First-principles data

1. RuO4 adsorbed on bare Rh(111), coverage 1.01 per nm², intact: vdW-DF2 (remark: partly dissociated, with a bond stretched by over 18%; at best metastable, as a reacted form is lower in r2SCAN+rVV10) shortest bond from adsorbate Ru to surface Rh 2.50 Å